DFT results

## Tl2BaSnSe4 (I-42m)
r²SCAN+rVV10 results
field gradient Vzz (Sn): 0.34 ×10²¹ V/m²
field gradient's asymmetry (Sn): 0.00
field gradient Vzz (Se): 29.7 ×10²¹ V/m²
field gradient's asymmetry (Se): 0.07

## K2Y2HfTe6 (C2/m, no. 12)
r²SCAN+rVV10 results
field gradient Vzz (Hf): -4.14 ×10²¹ V/m²
field gradient's asymmetry (Hf): 0.58
quadrupole coupling size (Hf): 337 MHz
highest NQR line (Hf): 69.8 MHz

## SrVMoO6 (P1, no. 1)
r²SCAN+U results
field gradient Vzz (Sr): 3.26 ×10²¹ V/m²
field gradient's asymmetry (Sr): 0.86
quadrupole coupling size (Sr): 24.0 MHz
highest NQR line (Sr): 3.76 MHz
field gradient Vzz (V): 5.46 ×10²¹ V/m²
field gradient's asymmetry (V): 0.03

## K6Na3GaSb4 (P6_3/mmc, no. 194)
r²SCAN+rVV10 results
field gradient Vzz (K): 1.50 ×10²¹ V/m²
field gradient's asymmetry (K): 0.06
quadrupole coupling size (K): 2.19 MHz
highest NQR line (K): 1.09 MHz
field gradient Vzz (Na): -0.39 ×10²¹ V/m²
field gradient's asymmetry (Na): 0.96